HSE06 (relaxed in HSE06) gives interstitial F in non-crystalline Ga-Zn oxide of metal ratio Ga:Zn = 1:2 (at a site where it rests at charge -1 as a fluoride ion, with F bonded to Zn at 2.05 Å, Zn at 2.05 Å, Zn at 2.09 Å, Zn at 2.44 Å, Fermi level at the conduction band minimum, against ½F2) (remark: a learned potential made the glass; not checked against measurements; one site in one model) an energy required to form the defect in charge state -1 of -3.52 eV.
r2SCAN+rVV10//rev-vdW-DF2 gives Al(N(CH3)2)(iPr-amd) adsorbed on Al-terminated NiAl(100) (iPr-amd: N,N'-diisopropylacetamidinate) (remark: the same calculation in rev-vdW-DF2 missed its lab check) a formation energy relative to Al(s), CH4(g), NH3(g) and H2(g) of 5.79 eV.
r²SCAN predicts that an O vacancy near the interface of SiO2 on Si0.75Ge0.25(110) at the in-plane lattice constant of Si (2.6 Å into the amorphous SiO2 from interface 2, at a site bonded to 2 Si, Fermi level at the VBM of Si0.75Ge0.25, against O2 molecules) (remark: one site in one model; its rebonding leaves an atom further out short of a bond; not checked against measurements) has a formation energy of the +2 charge state of 6.79 eV.
optB88-vdW//rev-vdW-DF2 predicts that SiH2Cl adsorbed on Si-terminated CoSi2(111) precovered with 9.0 Cl per nm² (1.12 nm² cell) (remark: the same calculation in rev-vdW-DF2 missed its lab check on clean surfaces; may include a further rebuilding of the surface) has a formation energy relative to SiH4(g), HCl(g) and H2(g) of -0.17 eV and a change in adsorption energy relative to the clean surface (positive = weaker binding) of 1.55 eV.
rev-vdW-DF2 gives SiH2CH3 adsorbed on the Ti-precovered Si-terminated C54-TiSi2(111) surface (17.6 Ti/nm²) (1.36 nm² cell) (remark: this method missed its lab check on clean surfaces; the program warned about an electronic state; an adsorbed state may be short-lived) a formation energy relative to CH4(g), SiH4(g) and H2(g) of -1.83 eV and a change in adsorption energy relative to the clean surface (positive = weaker binding) of -1.54 eV.
optB88-vdW//rev-vdW-DF2 gives SiH3 adsorbed on Si-terminated Mo3Si(110) precovered with 17.7 Mo per nm² (1.35 nm² cell) (remark: the same calculation in rev-vdW-DF2 missed its lab check on clean surfaces; an adsorbed state may be short-lived) an E_form using SiH4 gas and H2 gas as references of -1.19 eV and a change in adsorption energy relative to the clean surface (positive = weaker binding) of -0.20 eV.
HSE06 gives O-vacancy defect near the interface between HfO2 and Ge(001) (1.2 Å into the amorphous HfO2 from interface 1, the upper (001) face of Ge against HfO2, at a site bonded to 1 Ge + 1 Hf, Fermi level at the VBM of Ge, against O2 molecules) (remark: one site in one model; not converged with the cell's size; not checked against measurements) a formation energy of the +1 charge state of 2.40 eV.
r²SCAN gives interstitial H near the interface of SiO2 with GaN of either polarity (1.6 Å into the amorphous SiO2 from interface 1, the Ga face, (0001), of GaN against SiO2, bonded to 1 O at charge +1, bonded to 1 Ga at charge -1, Fermi level at the VBM of GaN, against H2 molecules) (remark: one site in one model; not checked against measurements) a formation energy of the +1 charge state of -1.87 eV and a formation energy of the -1 charge state of 1.76 eV.
HSE06 gives interstitial O near the interface of amorphous SiO2 on amorphous InGaZnO4 (5.7 Å into the amorphous InGaZnO4 from interface 1, bonded to 1 In + 1 O + 1 Zn at charge +2, bonded to 2 Ga + 1 In + 1 Zn at charge -2, Fermi level at the VBM of amorphous InGaZnO4, against O2 molecules) (remark: one site in one model; the defect moves or rebonds away from this site; not checked against measurements) a formation energy of the 0 charge state of 1.29 eV and a formation energy of the -1 charge state of 3.73 eV.
rev-vdW-DF2 gives HCO adsorbed on Ru(0001) precovered with 1.3 (Cp) per nm² (1.59 nm² cell) (remark: this method missed its lab check on clean surfaces; an adsorbed state may be short-lived) a formation energy relative to CH4(g), H2O(g) and H2(g) of 1.13 eV.
HSE06 gives interstitial O in non-crystalline Ga-Zn oxide of metal ratio Ga:Zn = 2:1 (at a site where it rests at charge 0 as a peroxide ion, with O bonded to Ga at 1.89 Å, Ga at 2.00 Å, Zn at 2.45 Å, and O bonded to Zn at 1.97 Å, Ga at 2.07 Å, Fermi level at the conduction band minimum, against ½O2) (remark: a learned potential made the glass; not checked against measurements, and a related check on crystals missed; a single hole may be bound too weakly; one site in one model) an energy required to form the defect in charge state -1 of 0.07 eV.
r²SCAN gives interstitial O near the interface of amorphous HfO2 on amorphous SiO2 (2.1 Å into the amorphous HfO2 from interface 2, bonded to 1 Hf + 1 Si at charge 0, bonded to 2 Hf + 1 Si at charge -2, Fermi level at the VBM of amorphous HfO2, against O2 molecules) (remark: one site in one model; its depth differs with its charge; not checked against measurements) a formation energy of the -1 charge state of 1.56 eV and a formation energy of the -2 charge state of 2.49 eV.